{"compound": "clean Ga-adatom GaN(000-1)-(2×2) surface", "system": "neutral Y atom on Ga's site, 1.05 nm² cell", "method": "r²SCAN+rVV10", "mean length of the Y atom's bonds to the host (in an adatom's place) [Å]": 2.18, "mean Y–host bond distance with Y in the 2nd atomic layer [Å]": 2.25, "⟨d(Y–host)⟩, layer 4 [Å]": 2.19, "mean distance from yttrium in the sixth atomic layer to its bonded host neighbours [Å]": 2.18}